Q: What does r2SCAN give for the PdSbSr(112̄0) surface (P6̄m2, #187) (9.1 Å thick film)?
A: The density of states within about 0.2 eV of the Fermi level is 0.691 states/eV per atom.

Task: estimate the MACE-MPA-0 (machine-learned potential) result for C₄HfNZr₄ (I4/mmm, #139).
Answer: formation energy -1.09 eV per atom

Task: estimate the r²SCAN+SOC result for Ge₆Nb₂W (C222, #21).
Answer: volume 15.8 Å³ per atom

Q: What does r²SCAN+SOC give for CaTl2Br4 (C2/m)?
A: The hole mass (harmonic mean over directions) is 1.277 m_e.